Computed values

D022 VAl3 ((110) biaxial strain, ε = -0.5%) was studied in MACE-MPA-0 (machine-learned potential), where its mean atomic volume equals 14.1 Å³ per atom.

Within r²SCAN, Cd2SnSSe2 (P3m1, No. 156) is found to have a mean atomic volume of 30.2 Å³ per atom.